Computed values

α-Al2O3, hafnium substitutional on aluminum paired with a calcium substitutional on aluminum, most stable configuration of each charge state by HSE06 (remark: the supercell may bias an open shell's anisotropy; not checked against measurements) -> strain derivative of the defect formation energy, dE_f/dε, for biaxial tension in the (001) plane, q = -1, E_F at the VBM -858 meV/%, formation energy change per unit tensile strain under [100] uniaxial stress, q = -1, E_F at the valence band maximum -301 meV/%